antipolar Pbca-HfO2 with 6.25% of the host cations replaced by silicon, in-plane lattice fixed to the polar phase's (001) plane at -3% biaxial strain, most stable orientation of this phase, one Hf30Si2O64 special quasirandom structure by r²SCAN+rVV10 -> effective coordination of Si atoms 4.7, mean bond length around Si 1.760 Å, effective coordination of Hf atoms 6.7, mean bond length around Hf 2.125 Å, effective coordination of O atoms 3.2, mean bond length around O 2.082 Å
Si-alloyed polar Pca2₁ ZrO2 with Si on 6.25% of cation sites, in-plane lattice fixed to the polar phase's (001) plane at +2% biaxial strain, most stable orientation of this phase, one Zr30Si2O64 special quasirandom structure by r²SCAN+rVV10 (remark: the best-oriented polar phase is strongly distorted) -> effective coordination of Si atoms 4.5, mean bond length around Si 1.719 Å, effective coordination of Zr atoms 6.2, mean bond length around Zr 2.132 Å, effective coordination of O atoms 2.9, mean bond length around O 2.083 Å